1. m-hafnium oxide, Ta-N pair (Ta_Hf–N_O), charge -1, spin 1/2, on the O site with 4 Hf at a mean 2.20 Å, about C1 symmetry, nucleus: Hf with 6 O at 2.05 to 2.26 Å and 1 N at 2.12 Å, 3.34 Å from the atom with the most spin: HSE (remark: hardly checked against measurements for such a metal; the isotropic part lacks core polarization) smallest-magnitude principal value of the ¹⁷⁷Hf hyperfine tensor 18.2 MHz, principal component of A(¹⁷⁷Hf) with the second-largest magnitude 19.1 MHz, ¹⁷⁷Hf principal hyperfine coupling constant (largest in magnitude) 19.4 MHz